Computed values

HfCo₂Ni₃ (R3m, #160) / r2SCAN meta-GGA / volume 12.3 Å3/atom
NaTl-type LiCd (Fd3̄m, #227) / DFT (PBE) / heat of formation -0.26 eV/atom
Fe₇Sn (Im3̄m, #229) / r2SCAN meta-GGA / net spin moment 2.28 μB per atom
AgLa4BiO4 (Cmmm) / DFT (PBE) / heat of formation -2.58 eV/atom